Computed values

compound; space group; case; method; remark; defect formation energy [eV]
Pd3Ni3Ag2Sn4; P2/m; neutral Pd vacancy (14-fold site), 24-atom cell, from the pure elements; PBEsol; -; 0.9
SrPd2Ga3; P6/mmm, No. 191; neutral missing Ga atom (V_{Ga}), vs. pure elements, 36 atoms/cell; PBEsol; -; 1.4
Ba8RhAu4; R-3m, No. 166; neutral missing Au atom (V_{Au}) (site 1 of 2), vs. pure elements, 26 atoms/cell; PET-OMAD-S (machine-learned potential); -; 0.7
LaHfAu2Ga2; Amm2, No. 38; neutral Hf on the Ga site (Hf_{Ga}), vs. pure elements, 24 atoms/cell; r2SCAN; -; 2.0
Ca3AuSn3Ge2; P31m, No. 157; neutral missing Sn atom (V_{Sn}), vs. pure elements, 27 atoms/cell; PBEsol; -; 0.7
NiAgCu2; I4/mmm, No. 139; neutral missing Cu atom (V_{Cu}), vs. pure elements, 32 atoms/cell; PBEsol; -; 1.2
MgAu2Sn; P4/mmm; neutral Mg-on-Sn antisite, 32-atom cell, from the pure elements; PBEsol; -; -0.8
Hf5In3; Cmmm, No. 65; neutral missing Hf atom (V_{Hf}) (site 2 of 3), 32-atom cell, In-rich growth conditions; PET-OMat-S (machine-learned potential); -; 1.4
Mg3AuN; Pm-3m; neutral Mg interstitial, 40-atom cell, from the pure elements; rev-vdW-DF2; doubtful: it includes the strain energy of another functional's geometry; 2.9
LaIr2Zn2B; P4/mmm, No. 123; neutral missing La atom (V_{La}), vs. pure elements, 24 atoms/cell; PBEsol; -; 3.8
ordered PbSnS1.5Te0.5; P-1, No. 2; neutral S on the Pb site (S_{Pb}), vs. pure elements, 32 atoms/cell; r2SCAN; -; 1.7
ordered Sc0.5In0.5N; P-4m2, No. 115; neutral F interstitial (F_{i}), vs. pure elements, 32 atoms/cell; SevenNet-0 (machine-learned potential); -; -1.7
InBi2Te4; R-3m; neutral Te-on-In antisite, 28-atom cell, from the pure elements; r2SCAN+D3(BJ); -; 1.6
CdHgGeSe4; I-4, No. 82; neutral Cd on the Hg site (Cd_{Hg}), vs. pure elements, 35 atoms/cell; HSE06; doubtful: it includes the strain energy of another functional's geometry; -0.8
Y2ScAlN4; I-4; neutral Sc-on-Al antisite, 40-atom cell, from the pure elements; LDA; doubtful: it includes the strain energy of another functional's geometry; -1.3
NaO; P63/mmc, No. 194; neutral missing Na atom (V_{Na}) (site 2 of 2), 32-atom cell, O-rich growth conditions; SevenNet-l3i5 (machine-learned potential); -; -0.1
Zn3Se2Te; C222, No. 21; neutral H interstitial (H_{i}), vs. pure elements, 24 atoms/cell; r2SCAN+SOC; doubtful: it includes the strain energy of another functional's geometry; 2.2
ordered Mg0.5Zn0.5Se0.75Te0.25; Cm, No. 8; neutral missing Te atom (V_{Te}), vs. pure elements, 32 atoms/cell; SevenNet-0+D3(BJ) (machine-learned potential); -; 3.2
Al6PAs5; P-4m2; neutral Al vacancy (site 3 of 3), 48-atom cell, from the pure elements; revTPSS; doubtful: it includes the strain energy of another functional's geometry; 3.4
CsCuZrSe3; Cmcm, No. 63; neutral Cu on the Se site (Cu_{Se}) (4-fold site), vs. pure elements, 36 atoms/cell; SevenNet-l3i5+D3(BJ) (machine-learned potential); -; 3.1
ordered Ga0.75Al0.25N; I-42m, No. 121; neutral Al on the Ga site (Al_{Ga}) (site 1 of 2), vs. pure elements, 32 atoms/cell; PBEsol; -; -1.7
Pd9CuIn2; P4/mmm, No. 123; neutral In on the Pd site (In_{Pd}) (site 1 of 4), vs. pure elements, 24 atoms/cell; rVV10; doubtful: it includes the strain energy of another functional's geometry; -1.1
Ga6P2As3Sb; Pmm2, No. 25; neutral missing Ga atom (V_{Ga}) (site 3 of 4), vs. pure elements, 24 atoms/cell; r2SCAN; doubtful; 3.8
Fe4Co5Ni7; P2/m; neutral Fe vacancy (site 4 of 4), 32-atom cell, from the pure elements; MACE-MPA-0 (machine-learned potential); -; 2.0
CdZn2Se3; -; neutral missing Zn atom (V_{Zn}) in a sheet, vs. pure elements, 36 atoms/cell; PBEsol; -; 2.3
InGa2PAs2; P3m1, No. 156; neutral native Ga interstitial (Ga_{i}), vs. pure elements, 36 atoms/cell; r2SCAN+D4; doubtful; 2.7
Cs2OsCl4Br2; I4/mmm; neutral Cl-on-Br antisite, 36-atom cell, from the pure elements; r2SCAN; doubtful: the cells may differ in a second way, such as a distortion that only some of them made, so their differences needn't come from the stated change; -0.4
InGa3Al2N6; P3m1, No. 156; neutral missing N atom (V_{N}) (site 4 of 6), vs. pure elements, 36 atoms/cell; revTPSS; doubtful: it includes the strain energy of another functional's geometry; 3.7
K2NaInAs2; C2/c; neutral K-on-In antisite, 24-atom cell, from the pure elements; r2SCAN; -; 2.4
Au4In3SnSb4; Cm, No. 8; neutral In on the Sb site (In_{Sb}) (site 2 of 4), vs. pure elements, 36 atoms/cell; r2SCAN; -; -0.7
Ag4Zn2Al; Cmmm, No. 65; neutral Zn on the Al site (Zn_{Al}), vs. pure elements, 28 atoms/cell; PET-OMat-S (machine-learned potential); -; 0.1
InAl2As3; Cmc21, No. 36; neutral Al on the As site (Al_{As}) (next to 2 Al and 2 In), vs. pure elements, 36 atoms/cell; SevenNet-l3i5 (machine-learned potential); -; 2.2